Calculations on the (100) face of Ta6Nb (C2/m, No. 12) (10.3 Å thick film) with GGA-PBEsol yield a DOS near EF (about ±0.2 eV) of 1.273 states/eV per atom. With rVV10, we obtain for KSnFI2 (P21/m, No. 11) a bulk modulus B0 of 17 GPa.